DFT results

low-cristobalite SiO2(101) (single-silanol coverage: 4.9 nm⁻²), band of the umbrella of CH3 bonded to C (2 modes per cell) at the reacting site after the step O-H* + Hf(MeCp)2Me(OMe) → O-Hf(MeCp)2Me* + MeOH, slab model with a cell area of 1.6 nm² by PBEsol (remark: not checked against measurements; the product may have lower forms) -> per-cell infrared absorption intensity for light polarized normal to the surface 0.9 km/mol
hydroxylated monoclinic HfO2(-111), with 2.3 terminal OH and 2.3 bridging OH per nm², band of the antisymmetric Hf-O stretch of O bonded to three Hf and Ti (mixed with the Hf-O stretch of O bonded to Hf and Ti; Ti-O stretch of O bonded to three Hf and Ti; one mode per cell) at the reacting site after the step O-H* + TiCl4 → O-TiCl3* + HCl, 1.3 nm² cell by r2SCAN+rVV10 (remark: not checked against measurements; the product may have lower forms; less sure, as it couples to atoms that were held) -> per-cell infrared absorption intensity for light polarized normal to the surface 0.1 km/mol
dimerized Si(100) slab (2×1 reconstruction, one terminal H per dimer atom), band of the rock of CH3 bonded to C (the lower in wavenumber of 2 such; 2 modes per cell) at the reacting site after the step Si-H* + Hf(MeCp)2Me(OMe) → Si-Hf(MeCp)2(OMe)* + CH4, slab model with a cell area of 1.2 nm² by rev-vdW-DF2 (remark: not checked against measurements; the product may have lower forms) -> per-cell infrared absorption intensity for light polarized normal to the surface 0.4 km/mol
amorphous InGaZnO4 surface carrying 6.9 × 10¹⁴ OH/cm², band of the bend of OH bonded to Ga and In (the 4th highest in wavenumber of 4 such; one mode per cell) at the reacting site before the step O-H* + WF6 → O-WF5* + HF, slab model with a cell area of 1.2 nm² by r2SCAN+rVV10 (remark: not checked against measurements; one small patch, and a learned potential made the glass; less sure, as it couples to atoms that were held) -> per-cell infrared absorption intensity for light polarized normal to the surface 19 km/mol
clean Rh(111) surface, band of the C-H stretch of CH3 bonded to two Rh (the lower in wavenumber of 2 such; one mode per cell) at the reacting site after the step AlMe3 → AlMe2* + Me*, slab model with a cell area of 1.0 nm² by rev-vdW-DF2 (remark: not checked against measurements; the product may have lower forms) -> per-cell infrared absorption intensity for light polarized normal to the surface 1.0 km/mol
bare Ge(100), with buckled dimers (p(2×2)), band of the C-H stretch of CH3 bonded to C (one mode per cell) at the reacting site after the step Hf(NEtMe)4 → Hf(NEtMe)3* + NEtMe*, 1.3 nm² cell by rev-vdW-DF2 (remark: not checked against measurements; the product may have lower forms) -> per-cell infrared absorption intensity for light polarized normal to the surface 8.4 km/mol
hydroxylated hexagonal La2O3(0001) surface with 10.0 OH/nm², band of the bend of OH bonded to Hf and two La (the highest in wavenumber of 3 such; one mode per cell) at the reacting site before the step O-H* + O-HfCl3* → (O)2HfCl2* + HCl (earlier: HfCl4 binds at O-H and loses Cl as HCl), slab model with a cell area of 1.2 nm² by PBEsol (remark: not checked against measurements; one of several forms of this termination; rough, from few k-points) -> per-cell infrared absorption intensity summed over x and y in the surface plane 250 km/mol
bare MgO(100) surface with no adsorbates, band of the antisymmetric C-H stretch of CH3 bonded to Mg and Si (mixed with the antisymmetric C-H stretch of CH3 bonded to Si; 2 modes per cell) at the reacting site after the step SiMe3(NMe2) → SiMe3* + NMe2*, slab model with a cell area of 1.4 nm² by rev-vdW-DF2 (remark: not checked against measurements; the product may have lower forms) -> per-cell infrared absorption intensity for light polarized normal to the surface 5.5 km/mol